crystal & system & theory & remark & result \\
\hline
(101) face of alpha-cristobalite SiO2 carrying 4.9 hydroxyls per square nanometre as single silanols & O atom (in C2H7O3Si; bonded to H and O; accepting an H bond from O, donating an H bond to O) of the adsorbed product of the step O-SiHMe2* + O3 → O-SiMe2(OOOH)* (earlier: SiH2Me2 binds at O-H and loses H as H2), coverage 0.61 per nm² & r²SCAN ΔSCF on r²SCAN+rVV10 geometries & not checked against measurements; the product may have lower forms; less sure, as electrons probably drifted into a level that the hole pulls down & chemical shift ΔE_b of the oxygen 1s binding energy relative to oxygen bonded to oxygen in O3 vapour -2.40 eV; ΔBE_final-state(O 1s) relative to O bonded to O in O3(g) -1.30 eV \\
amorphous indium gallium zinc oxide with an atomic ratio of In:Ga:Zn = 5:1:6 & O atom (neighbours Zn at 1.98 Å (which has 4 O), In at 2.03 Å (6 O), In at 2.06 Å (5 O)), defect-free, quenched sample 5 & r²SCAN ΔSCF & not checked against measurements; a learned potential made the glass & O 1s core-level binding energy shift relative to the O average in the defect-free film -0.53 eV \\
alpha-Al2O3 & N_O–Ga_Al, charge +3, atom: O with 1 N at 1.49 Å and 3 Al at 1.86 to 2.18 Å, 1.5 Å from the defect & PBEsol ΔSCF on r²SCAN geometries & such values missed their lab check & O 1s binding energy shift with respect to the pristine bulk 3.58 eV \\
amorphous In2O3 & O atom (of those within 4 Å) whose 1s level changes most at an O vacancy holding one H (charge +1) & HSE06 ΔSCF on r²SCAN geometries & not checked against measurements; a learned potential made the glass; without the cell's charged background, about 0.2 eV higher per unit of positive charge; some sites include a lasting rearrangement of the glass & average O 1s chemical shift from the mean oxygen binding energy in the defect-free film (21 sites) 0.07 eV; E_b(O 1s, lowest of 21 sites) − E_b(O 1s, defect-free film mean) -0.42 eV; XPS binding-energy shift of O 1s from the oxygen average in the defect-free film (highest value among 21 sites) 0.76 eV; O 1s core-level shift (CLS) averaged over the 10 sites with 3 In as bonded neighbours and referenced to the mean O binding energy in the defect-free film -0.09 eV; O 1s core-level shift (CLS) averaged over the 11 sites with 4 In as bonded neighbours and referenced to the mean O binding energy in the defect-free film 0.20 eV \\